Calculated properties

At the r²SCAN level, Sr2GaO3Cl (P4/nmm) shows a Ga–O nearest-neighbor distance of 1.87 Å, a Sr–O nearest-neighbor distance of 2.45 Å and a Sr–Cl nearest-neighbor distance of 2.99 Å.

At the r²SCAN level, triclinic Mn4Ga11 (No. 2) shows a Mn–Ga nearest-neighbor distance of 2.49 Å and a shortest Ga–Ga distance of 2.55 Å.

According to r²SCAN, monoclinic Re3Se4Br (No. 14) has a Re–Se nearest-neighbor distance of 2.50 Å and a Re–Br nearest-neighbor distance of 2.64 Å.

According to r²SCAN, cubic BaSrMgWO6 (No. 216) has a W–O nearest-neighbor distance of 1.92 Å, a Mg–O nearest-neighbor distance of 2.09 Å, a Ba–O nearest-neighbor distance of 2.84 Å and a Sr–O nearest-neighbor distance of 2.84 Å.

According to r²SCAN, tetragonal YPt2In7 (No. 139) has a Pt–In nearest-neighbor distance of 2.75 Å and an Y–In nearest-neighbor distance of 3.18 Å.

At the r2SCAN+U+rVV10 level, tetragonal LiFeI4 (No. 112) shows a Fe–I nearest-neighbor distance of 2.57 Å and a Li–I nearest-neighbor distance of 2.74 Å.

At the r2SCAN+rVV10 level, tetragonal K2MgSnPo4 (No. 121) shows a Sn–Po nearest-neighbor distance of 2.88 Å, a Mg–Po nearest-neighbor distance of 2.93 Å and a shortest K–K distance of 3.70 Å.

According to r²SCAN, trigonal FrSb(AsO4)2 (No. 147) has an As–O nearest-neighbor distance of 1.63 Å, a Sb–O nearest-neighbor distance of 1.97 Å and a Fr–O nearest-neighbor distance of 3.22 Å.

At the r2SCAN+U+rVV10 level, Mn3GeI8 (R-3m) shows a Mn–I nearest-neighbor distance of 2.92 Å and a Ge–I nearest-neighbor distance of 2.98 Å.

According to r²SCAN, Gd2YTaO7 (Cmcm) has a Ta–O nearest-neighbor distance of 1.97 Å, a Gd–O nearest-neighbor distance of 2.23 Å and an Y–O nearest-neighbor distance of 2.31 Å.

At the r²SCAN level, tetragonal La2Rh3ZnP4 (No. 115) shows a Rh–P nearest-neighbor distance of 2.36 Å, a Zn–P nearest-neighbor distance of 2.51 Å and a La–P nearest-neighbor distance of 3.15 Å.

According to r²SCAN, monoclinic K3CuCd2F9 (No. 12) has a Cu–F nearest-neighbor distance of 1.88 Å, a Cd–F nearest-neighbor distance of 2.18 Å and a K–F nearest-neighbor distance of 2.67 Å.

According to r²SCAN, monoclinic Y6RuSe5 (No. 12) has an Y–Ru nearest-neighbor distance of 2.70 Å and an Y–Se nearest-neighbor distance of 2.92 Å.

At the r2SCAN+rVV10 level, orthorhombic CsAg2Br3 (No. 63) shows an Ag–Br nearest-neighbor distance of 2.65 Å and a Cs–Br nearest-neighbor distance of 3.66 Å.

At the r²SCAN level, NbMn3Pt12 (P4/mmm) shows a Mn–Pt nearest-neighbor distance of 2.73 Å, a shortest Pt–Pt distance of 2.76 Å and a Nb–Pt nearest-neighbor distance of 2.77 Å.

At the r²SCAN level, hexagonal NbRhGa (No. 194) shows a Rh–Ga nearest-neighbor distance of 2.57 Å and a shortest Nb–Nb distance of 2.63 Å.